When BaSrLa2N2O2 [R3m] (R3m order with 30% unlike pairs) is calculated with HSE06, the energy relative to the R3m order with 40% unlike pairs is 51.80 meV/atom.
We ran PBEsol on BiInSe2 [Cm] and found that its energy relative to the R3m order with 40% unlike pairs is -23.18 meV/atom.